Computed values

C4H4CdN10 [Pbcn] by hybrid DFT (HSE06) -> computed bandgap 1.76 eV
triclinic KLi2OsBr8 [P-1] by hybrid DFT (HSE06) -> computed bandgap 1.15 eV
orthorhombic ScZr5Al2 [Pbam] by DFT (r2SCAN) -> incompressibility 95 GPa
cubic La3GaI3 [I4_132] by r²SCAN+rVV10 -> plasma energy 1.57 eV, root-mean-square Fermi velocity 2.71 ×10⁵ m/s, λ × ρ0 57.8 ×10⁻¹⁶ Ω m²